Simulation summary

compound & symmetry & system & functional & remark & result \\
\hline
ZnRhSr(100) & P4/nmm & d_slab = 4.5 Å & r2SCAN+rVV10+SOC & - & electron work function 2.97 eV \\
MgHfZn & - & (100) film, about 8 Å thick, with In for the outermost Mg & WC & - & electron work function 3.64 eV \\
Sn4GeSe10 & P-3m1 & neutral Se vacancy (site 5 of 5), 45-atom cell & DFT (LDA) & - & calculated gap between the highest occupied and lowest unoccupied levels 0.000 eV \\
Bi2RuO6 & C2/m & Se_Bi (8-fold site), sublattice concentration 1/8 & r2SCAN+rVV10 & - & density of electronic states g(E) within roughly 0.4 eV on either side of the Fermi level 0.351 states/eV per atom \\
In2PdZr & P4/mmm & In_Pd×, 32-atom cell, μ_i = μ_i(pure element) & SCAN+rVV10 & doubtful: it includes the strain energy of another functional's geometry & formation energy E_f 1.91 eV \\
MgZn7O8 & R3m & Ga substituting for Zn (site 1 of 7), 1 in 21 & DFT-r2SCAN & - & calculated gap between the highest occupied and lowest unoccupied levels 0.000 eV \\
MoTa(100) & P4/nmm & d_slab = 8.0 Å & vdW-DF3-opt1 & - & density of electronic states g(E) within roughly 0.2 eV on either side of the Fermi level 1.009 states/eV per atom \\
LaCsSTe & R3m & V_Te×, 28-atom supercell & DFT-r2SCAN & - & average outward displacement of the defect's nearest neighbors 0.089 Å; maximum atomic displacement in the host lattice 0.098 Å \\
K2NaZnF6 & Fm-3m & - & DFT-PBEsol & - & K_0 45 GPa \\
TiWSi2(100) & Pmn2_1 & d_slab = 7.9 Å & DFT (LDA) & doubtful: it includes the strain energy of another functional's geometry & specific surface energy 2.26 J m-2 \\
Al8Mo3 & C2/m & Au_Al (site 4 of 4), sublattice concentration 1/24 & DFT-PBEsol & - & density of electronic states g(E) within roughly 0.4 eV on either side of the Fermi level 0.348 states/eV per atom \\
CaBi2F8 & I4/mmm & (100) surface, 8.4 Å film & WC & - & IP 8.21 eV \\
Sn2AuSb(10-10) & R-3m & d_slab = 7.3 Å & OFR2 & - & calculated band gap 0.00 eV \\
ordered Sn0.1875Ge0.8125 & Cm & V_Sn× (site 2 of 3), 32-atom supercell, Sn-rich conditions & N12 & doubtful: it includes the strain energy of another functional's geometry & formation energy E_f 1.60 eV \\
TiRb2F5(100) & Immm & d_slab = 10.0 Å & optB88-vdW & doubtful: it includes the strain energy of another functional's geometry & specific surface energy 0.58 J m-2 \\
TaSr5Sb3O15 & P3m1 & - & DFT-PBEsol & - & electron band mass 0.40 mₑ \\